{"compound": "the gas-phase dissociative ionization e⁻ + LaOCl → LaO + Cl⁺ + 2 e⁻", "method": "r²SCAN-D4//ωB97X-D3(BJ)", "remark": "not checked against measurements", "thermochemical threshold at 0 K [eV]": 18.01}
{"compound": "gas-phase dissociative electron attachment e⁻ + Ru(allyl)I(CO)3 → RuI(CO)3⁻ + allyl", "method": "ωB97M-V//ωB97X-D3(BJ)", "remark": "not checked against measurements", "thermochemical threshold at 0 K [eV]": -0.13}
{"compound": "gas-phase ion-pair formation e⁻ + InCpCl2 → InCl2⁻ + Cp⁺ + e⁻", "method": "B2GP-PLYP-D3(BJ)//ωB97X-D3(BJ)", "remark": "not checked against measurements", "thermochemical threshold at 0 K [eV]": 7.15}
{"compound": "the gas-phase ion-pair formation e⁻ + Nb(NtBu)(OH)3 → Nb(OH)3⁻ + NtBu⁺ (rearranged) + e⁻", "method": "PBE0-D3(BJ)//ωB97X-D3(BJ)", "remark": "not checked against measurements", "thermochemical threshold at 0 K [eV]": 11.16}
{"compound": "neutral loss of H2O on electron ionization of gaseous InCl2(OH2) (products: InCl2⁺ + H2O + 2 e⁻)", "method": "B2GP-PLYP-D3(BJ)//ωB97X-D3(BJ)", "remark": "not checked against measurements", "thermochemical threshold at 0 K [eV]": 8.72}
{"compound": "the gas-phase dissociative ionization e⁻ + Cu(acac)(OH2) → Cu(acac)⁺ + H2O + 2 e⁻", "system": "acac: acetylacetonato", "method": "r²SCAN-D4//ωB97X-D3(BJ)", "remark": "not checked against measurements; the double hybrid and the other functionals disagree", "thermochemical threshold at 0 K [eV]": 8.04}
{"compound": "dipolar dissociation (DD) channel e⁻ + Fe(OH)2 → [OH]⁻ + [Fe(OH)]⁺ + e⁻ (gas phase)", "method": "B2GP-PLYP-D3(BJ)//ωB97X-D3(BJ)", "remark": "not checked against measurements", "thermochemical threshold at 0 K [eV]": 10.42}
{"compound": "gas-phase dissociative ionization e⁻ + PdMe → Pd⁺ + CH3 + 2 e⁻", "method": "r²SCAN-D4//ωB97X-D3(BJ)", "remark": "not checked against measurements", "thermochemical threshold at 0 K [eV]": 10.42}
{"compound": "the gas-phase dissociative electron attachment e⁻ + PFCl → PCl + F⁻", "method": "B2GP-PLYP-D3(BJ)//ωB97X-D3(BJ)", "remark": "not checked against measurements", "thermochemical threshold at 0 K [eV]": 1.42}
{"compound": "gas-phase dissociative electron attachment e⁻ + B(OEt)2 → B(OEt) + OEt⁻", "method": "CCSD(T)//ωB97X-D3(BJ)", "remark": "not checked against measurements", "thermochemical threshold at 0 K [eV]": 1.89}
{"compound": "electron-induced heterolytic cleavage MnOCl2 → MnCl2⁺ + O⁻ in the gas phase", "method": "PBE0-D3(BJ)//ωB97X-D3(BJ)", "remark": "not checked against measurements", "thermochemical threshold at 0 K [eV]": 11.52}
{"compound": "the gas-phase ion-pair formation e⁻ + Ta(GeH3)Cl4 → Ta(GeH3)Cl3⁺ + Cl⁻ + e⁻", "method": "r²SCAN-D4//ωB97X-D3(BJ)", "remark": "not checked against measurements", "thermochemical threshold at 0 K [eV]": 7.42}
{"compound": "the gas-phase dissociative ionization e⁻ + GeF3Br → GeF3 + Br⁺ + 2 e⁻", "method": "B2GP-PLYP-D3(BJ)//ωB97X-D3(BJ)", "remark": "not checked against measurements", "thermochemical threshold at 0 K [eV]": 15.07}
{"compound": "ionizing electron–molecule collision e + In(SiH3) → SiH3 + In⁺ + 2e in the gas phase", "method": "PBE0-D3(BJ)//ωB97X-D3(BJ)", "remark": "not checked against measurements", "thermochemical threshold at 0 K [eV]": 7.85}
{"compound": "gas-phase dissociative ionization e⁻ + SiCl2(NEt2) → SiCl2 + NEt2⁺ (rearranged) + 2 e⁻", "method": "ωB97M-V//ωB97X-D3(BJ)", "remark": "not checked against measurements", "thermochemical threshold at 0 K [eV]": 7.19}
{"compound": "the gas-phase ion-pair formation e⁻ + SeH(NEtMe) → SeH⁻ + NEtMe⁺ (rearranged) + e⁻", "method": "PBE0-D3(BJ)//ωB97X-D3(BJ)", "remark": "not checked against measurements", "thermochemical threshold at 0 K [eV]": 5.12}
{"compound": "gas-phase dissociative ionization e⁻ + SiMeI2 → SiMeI + I⁺ + 2 e⁻", "method": "PBE0-D3(BJ)//ωB97X-D3(BJ)", "remark": "not checked against measurements", "thermochemical threshold at 0 K [eV]": 12.53}
{"compound": "gas-phase electron-impact dissociative ionization CHClBr2 + e⁻ → H⁺ + CClBr2 + 2e⁻", "method": "ωB97M-V//ωB97X-D3(BJ)", "thermochemical threshold at 0 K [eV]": 17.42}
{"compound": "gas-phase dissociative electron attachment e⁻ + ZnEtF → ZnF⁻ + C2H5", "method": "ωB97M-V//ωB97X-D3(BJ)", "remark": "not checked against measurements", "thermochemical threshold at 0 K [eV]": 1.04}
{"compound": "dissociative attachment process e + C2F3Cl → F⁻ + CFClCF in the gas phase", "system": "parent molecule: chlorotrifluoroethylene", "method": "PBE0-D3(BJ)//ωB97X-D3(BJ)", "remark": "not checked against measurements", "thermochemical threshold at 0 K [eV]": 2.12}
{"compound": "gas-phase dissociative electron attachment e⁻ + Y(vinyl)Cl2 → YCl2 + C2H3⁻", "method": "CCSD(T)//ωB97X-D3(BJ)", "remark": "not checked against measurements", "thermochemical threshold at 0 K [eV]": 2.87}
{"compound": "gas-phase dissociative ionization e⁻ + MgCl(NHtBu) → MgCl + NHtBu⁺ (rearranged) + 2 e⁻", "method": "B2GP-PLYP-D3(BJ)//ωB97X-D3(BJ)", "remark": "not checked against measurements", "thermochemical threshold at 0 K [eV]": 8.19}
{"compound": "ionizing electron–SiH(NH2) collision producing SiH + NH2⁺ + 2e in the gas phase", "method": "r²SCAN-D4//ωB97X-D3(BJ)", "remark": "not checked against measurements", "thermochemical threshold at 0 K [eV]": 15.43}
{"compound": "the gas-phase dissociative ionization e⁻ + GeH2(OH)2 → GeH(OH)2 + H⁺ + 2 e⁻", "method": "B2GP-PLYP-D3(BJ)//ωB97X-D3(BJ)", "remark": "not checked against measurements", "thermochemical threshold at 0 K [eV]": 17.03}